{"compound": "Ge2Si2O7", "space_group": "C2/c, no. 15", "method": "r²SCAN", "ΔHf [eV/atom]": -2.32}